With r2SCAN meta-GGA, we obtain for rhombohedral indium gallium aluminum oxide InGaAl2O6 (R3) (remark: doubtful: it includes the strain energy of another functional's geometry) a ΔH_mix relative to GaAlO3 (R32) and InAlO3 (R32) of 4.365 meV per atom.